r²SCAN gives VMo₇ in P4/mmm, #123 a cell volume per atom of 15.3 Å3/atom.